Computed values

tetragonal KAg2SbS4 (space group I-42m, No. 121)
functional: DD-RSH-CAM with spin-orbit coupling
calculated bandgap: 2.04 eV